A substitutional Sb impurity at the Zn site (Sb_Zn) in zinc oxide (total spin moment of 0 μB in the +3 charge state and 1 μB in the +2 charge state, with a metastable structure in the +2 charge state) was studied in r²SCAN (remark: one charge is never the lowest (negative U)), where its ΔQ in the one-dimensional configuration coordinate diagram (+3/+2) equals 1.63 amu^½ Å and its maximum ionic displacement between the +3 and +2 charge states equals 0.15 Å. V_N near the interfaces of SiO2 on polar-terminated GaN (3.2-Å depth in GaN relative to interface 2, (000-1) (N-polar) GaN face adjoining SiO2, bonded to 4 Ga atoms) was studied in HSE (remark: one site in one model; not converged with the cell's size; this method missed its lab check; includes rebonding), where its ΔQ = (Σ m_i ΔR_i²)^½ between charge states +3 and +1 equals 12.9 amu^½ Å. Within r²SCAN, a pair made of a substitutional B impurity at the Ga site and a substitutional Li impurity at the Ga site (B_Ga–Li_Ga) in gallium nitride (net spin moment: 0 μB for charge 0, 1 μB for charge -1) (remark: the same atoms are lower as another defect; the spin is unsure; one charge would lose its carrier to a band) is found to have a ΔQ in the one-dimensional configuration coordinate diagram (0/-1) of 4.62 amu^½ Å and a maximum ionic displacement between the 0 and -1 charge states of 0.62 Å. Pt on Si's site in 3C-SiC (F-43m) (net spin 0 μB at charge +2 and 1 μB at charge +1) was studied in HSE (remark: the same atoms are lower as another defect), where its ΔQ in the one-dimensional configuration coordinate diagram (+2/+1) equals 0.75 amu^½ Å and its maximum ionic displacement between the +2 and +1 charge states equals 0.06 Å. Within DD-r2SCAN, Re on Al's site in wurtzite AlN (P63mc) (net spin 1 μB at charge +3 and 2 μB at charge +2) is found to have a ΔQ in the one-dimensional configuration coordinate diagram (+3/+2) of 1.15 amu^½ Å and a maximum ionic displacement between the +3 and +2 charge states of 0.08 Å. N on O's site in HfO2 (Pca21) (on the O site with 4 Hf neighbours at a mean 2.18 Å, net spin 0 μB at charge +5 and 1 μB at charge +4, in a metastable form at charge +5) was studied in DD-r2SCAN (remark: it has rearranged away from the named sites; one charge is never the lowest (negative U); an unsure charge correction; a lower structure may be missing), where its ΔQ in the one-dimensional configuration coordinate diagram (+5/+4) equals 3.26 amu^½ Å and its maximum ionic displacement between the +5 and +4 charge states equals 0.17 Å. A pair made of a substitutional La impurity at the Al site and a missing O atom (La_Al–V_O) in corundum (alumina) (total spin moment of 0 μB in the +2 charge state and 1 μB in the +1 charge state, with a metastable structure in the +1 charge state) was studied in HSE, where its ΔQ in the one-dimensional configuration coordinate diagram (+2/+1) equals 1.90 amu^½ Å and its maximum ionic displacement between the +2 and +1 charge states equals 0.20 Å. A substitutional vanadium impurity at the Ge site in tetragonal germanium dioxide (net spin moment: 0 μB for charge +1, 1 μB for charge 0) was studied in DD-r2SCAN, where its ΔQ in the one-dimensional configuration coordinate diagram (+1/0) equals 2.01 amu^½ Å and its maximum ionic displacement between the +1 and 0 charge states equals 0.11 Å. Within HSE, a pair made of substitutional Bi and substitutional Bi (Bi_Si–Bi_Si) in silicon (net spin moment: 1 μB for charge +1, 0 μB for charge 0) (remark: one charge is never the lowest (negative U); it has rearranged away from the named sites; the pair isn't bound at some charges) is found to have a ΔQ in the one-dimensional configuration coordinate diagram (+1/0) of 14.33 amu^½ Å and a maximum ionic displacement between the +1 and 0 charge states of 0.82 Å. Within HISS, a pair made of a substitutional S impurity at the O site and a missing Ga atom (S_O–V_Ga) in monoclinic gallium oxide (on the 4-fold O-coordinated Ga site (mean Ga–O 1.84 Å) and the 4-fold Ga-coordinated O site (mean O–Ga 2.01 Å), magnetic moment 1 μB in the +2 charge state and 0 μB in the +1 state, metastable configuration for charges +2 and +1) (remark: it has rearranged away from the named sites; one charge is never the lowest (negative U); the same atoms are lower as another defect) is found to have a ΔQ in the one-dimensional configuration coordinate diagram (+2/+1) of 2.93 amu^½ Å and a maximum ionic displacement between the +2 and +1 charge states of 0.19 Å. A substitutional vanadium impurity at the Zr site in monoclinic zirconia (P2_1/c) (net spin moment: 1 μB for charge +2, 0 μB for charge +1) was studied in HSE (remark: the same atoms are lower as another defect), where its ΔQ in the one-dimensional configuration coordinate diagram (+2/+1) equals 2.50 amu^½ Å and its maximum ionic displacement between the +2 and +1 charge states equals 0.18 Å. An O interstitial (O_i) in hexagonal lanthanum oxide (P-3m1) (total spin moment of 0 μB in the 0 charge state and 1 μB in the -1 charge state, with a metastable structure in the 0 charge state) was studied in DD-r2SCAN (remark: one charge is never the lowest (negative U)), where its ΔQ in the one-dimensional configuration coordinate diagram (0/-1) equals 6.07 amu^½ Å and its maximum ionic displacement between the 0 and -1 charge states equals 0.93 Å. Within DD-r2SCAN, a substitutional Ir impurity at the In site (Ir_In) in bixbyite indium oxide (Ia-3) (on In bonded to 6 O at 2.18 Å on average, magnetization 3 μB per cell at charge +3 and 2 μB per cell at charge +2) is found to have a ΔQ in the one-dimensional configuration coordinate diagram (+3/+2) of 1.84 amu^½ Å and a maximum ionic displacement between the +3 and +2 charge states of 0.11 Å. a vacant As site close to the coherent, pseudomorphic In0.5Al0.5As/In0.5Ga0.5As(001) interface (in the In0.5Al0.5As, 5.1 Å away from interface 1, site bonded to 2 aluminum and 2 indium atoms) was studied in HSE (remark: one site in one model; one charge is only metastable; this method missed its lab check; includes rebonding), where its ΔQ = (Σ m_i ΔR_i²)^½ between charge states +1 and -1 equals 14.6 amu^½ Å. Within HISS, a B interstitial (B_i) in boron nitride (F-43m) (net spin moment: 1 μB for charge +2, 0 μB for charge +1) (remark: one charge is never the lowest (negative U)) is found to have a ΔQ in the one-dimensional configuration coordinate diagram (+2/+1) of 3.97 amu^½ Å and a maximum ionic displacement between the +2 and +1 charge states of 0.88 Å. interstitial H near the interface of SiO2 on Si(001) under 1.5% biaxial compression (1.4 Å into the amorphous SiO2 from interface 1, bonded to 1 Si at charge +1, bonded to 1 O at charge -1) was studied in HSE (remark: one site in one model; one charge is only metastable; its rebonding leaves an atom further out short of a bond; the H stays a proton, with its electrons on the stack's own atoms; this method missed its lab check), where its ΔQ = (Σ m_i ΔR_i²)^½ between charge states 0 and -1 equals 4.4 amu^½ Å.